Computed values

CaLaAu3 (space group Cmcm) by DFT (r2SCAN) => electronic density of states N(E_F) with SO coupling 0.68 per eV per atom
Rb2PdI2Cl4 (space group I4/mmm) by r2SCAN+rVV10 => splitting of the top two valence bands 0.00 eV
O₆Rb₃Sr₂U (space group C2/m, #12) by hybrid DFT (HSE06) => calculated minimum direct band gap 3.66 eV
Ca₃NSi (space group Pm3̄m, #221) by DFT (r2SCAN) => average Bader volume per Ca atom 14.4 Å³, average Bader volume per Si atom 47.4 Å³, average Bader volume per N atom 19.2 Å³
Br₃C₂Gd₄ (space group Pnma, #62) by DFT (r2SCAN) => θ_CW 155 K
MgRu₃Y₂ (space group P6₃/mmc, #194) by DFT (r2SCAN) => spectral width of the indefinite-permittivity range 0.00 eV, mean interband ε″ (800–2500 nm) 42
La₃Pd₄Zn₄ (space group Immm, #71) by DFT (r2SCAN) => reflectivity (450 nm) 45 %, reflectivity (550 nm) 52 %, reflectivity (633 nm) 61 %, reflectivity (650 nm) 61 %
Eu₆O₁₂Ru (space group R3̄, #148) by DFT (r2SCAN) => ρ × λ (worst axis) 103 ×10⁻¹⁶ Ω m², transport spin polarisation 100 %
sodium sulfhydrate (NaSH) (space group P2₁/m, #11) by r2SCAN shifted to the HSE06 gap => refractive index extrapolated to infinite wavelength 1.80, electronic dielectric constant 3.25, real refractive index (589 nm) 1.85, zero-frequency electronic birefringence Δn(0) 0.022, birefringence at 589 nm 0.014, V_d 25
CaSi₆Sr₉ (space group I4/m, #87) by DFT (r2SCAN) => average Bader charge of Sr 1.27 e, average Bader charge of Ca 1.29 e, average Bader charge of Si -2.12 e
AlCu₂InS₂Se₂ (space group P1, #1) by DFT (r2SCAN) => conduction-band density-of-states effective mass 0.16 mₑ, effective density of states in the conduction band at 300 K 1.6e+18 cm^-3, energy difference between the first and second conduction bands 1.31 eV, m_h* 0.95 mₑ, density of states effective mass of holes 1.6 mₑ, valence band effective density of states N_v at 300 K 5.1e+19 cm^-3
ScZr5Rh6 (space group Cmmm) by DFT (r2SCAN) => absorption cross section per unit volume of a small sphere in water from 400 to 700 nm 18 μm²/μm³, absorption cross section per unit volume of a small sphere in water from 700 to 1350 nm 6.7 μm²/μm³
platinum(VI) fluoride (PtF₆) (space group Pnma, #62) by hybrid DFT (HSE06) => calculated E_g 1.02 eV
CuMgPt₂Ti₂Zn₂ (space group P4̄m2, #115) by DFT (r2SCAN) => mean interband ε″ (800–2500 nm) 17
GaNb₁₂Sn₃ (space group Pmmm, #47) by DFT (r2SCAN) => average Bader volume per Nb atom 17.4 Å³, average Bader volume per Ga atom 17.6 Å³, average Bader volume per Sn atom 22.3 Å³
Tl5LaS4 (space group C2/m) by r2SCAN with spin–orbit coupling => valence-band spin splitting Δ_v 0.00 meV, k-linear spin-splitting coefficient of the valence band 0.00 eV Å, SOC-induced conduction-band spin splitting 0.00 meV, spin-splitting parameter α of the conduction band 0.00 eV Å